First-principles data

hexagonal C2SbSc3 (space group P63/mmc), neutral carbon vacancy defect, 36-atom cell / HISS / density of states within about 0.4 eV of the Fermi energy: 0.234 states/eV per atom
tetragonal BaCoLaMg2 (space group P4/mmm), neutral lanthanum antisite on the magnesium site, 30-atom cell / vdW-DF-cx / density of states within about 0.4 eV of the Fermi energy: 0.771 states/eV per atom
PdAu4In2 (space group Cmmm), neutral In-on-Au antisite (site 2 of 2), 28-atom cell / DFT-r2SCAN / mean radial shift ⟨Δr⟩ of the defect's first neighbours (negative if inward): 0.017 angstrom / maximum host-atom displacement: 0.137 angstrom
trigonal S3Zr2 (space group P-31c), tantalum-on-zirconium substitution (site 2 of 3), 1 in 16 / DFT-HSE06 / density of states within about 0.4 eV of the Fermi energy: 0.338 states/eV per atom
MgHgTe2 (space group P3m1), (11-20) surface, 6.9 Å film / SCAN / calculated bandgap: 1.7 eV
trigonal ordered Ga0.5Al0.5Se0.5S0.5 (space group P3m1), atomically thin sheet, 2 layers / HSE06+D3 / mean NN distance: 2.385 angstrom / vertical height h between the lowest and highest atoms: 12.85 angstrom / average layer spacing d_avg: 8.164 angstrom
orthorhombic ordered Sc7Hf0.5Ti0.5 (space group Amm2), neutral hafnium self-interstitial, 32-atom cell / DFT-r2SCAN / maximum host-atom displacement: 0.695 angstrom
marcasite-type N2Ru, boron-on-nitrogen substitution, 1 in 16 / DFT-PBEsol / substitutional energy: 0.3 eV